First-principles data

| crystal | symmetry | system | theory | remark | result | lab value |
|---|---|---|---|---|---|---|
| Heusler TiRu2Ga | - | - | PBEsol | - | bulk modulus 236 GPa | - |
| hexagonal Ga2AlN2As | P6_3mc, hexagonal | - | r2SCAN+rVV10 | - | density of states within about 0.4 eV of the Fermi level 0.151 states/eV per atom | - |
| monoclinic C7H3F2P | P2_1/m, monoclinic | - | r2SCAN+D3(BJ) | - | energy of formation -0.17 eV/atom | - |
| monoclinic As2Te3 | C2/m, monoclinic | - | HSE06+D3(BJ) | doubtful: a label or description may not fit the structure that was computed | theoretical band gap 0.47 eV | As2Te3 (amorphous): optical gap = 0.83 eV (298 K, from (αħω)^1/2 extrapolation) |
| 1T-VTe2 | P-3m1, trigonal | collinear AFM, moments changing sign from one (0001) plane to the next | HSE06+D3(BJ) | - | largest spin moment on one atom 1.822 μB | - |
| monoclinic VTaS4 | P2/c, monoclinic | - | r2SCAN+SOC | - | density of states within about 0.4 eV of the Fermi level 0.621 states/eV per atom | - |
| orthorhombic Ti2Pd2GaSb | Ama2, orthorhombic | - | r²SCAN | doubtful | mean electron mass 1.13 m_e | - |
| HfTi2Zn2Al2 | C2/m | +1.5% biaxial strain in the (001) plane | PBEsol | - | volume 16.3 Å³/atom | - |